First-principles data

Mg3Zn7 (P63/mmc, #194) was studied in DFT (r2SCAN), where its magnetic moment per atom equals 0.00 Bohr magnetons per atom.

BaHf(BO3)2 (R-3, #148) was studied in DFT (r2SCAN), where its magnetic moment per atom equals 0.00 Bohr magnetons per atom.

Zr4B2BiS (P-6m2, #187) was studied in DFT (r2SCAN), where its magnetic moment per atom equals 0.00 Bohr magnetons per atom.

Within HSE06+D3, GaAsHI (Pmn21, #31) is found to have a magnetic moment per atom of 0.00 Bohr magnetons per atom.